First-principles data

Q: What does WC give for YBiAlGaO6 [R3] (remark: doubtful: it includes the strain energy of another functional's geometry)?
A: The Bi2AlGaO6–Y2AlGaO6 mixing energy (R3 endmembers as reference) is 10.52 meV/atom.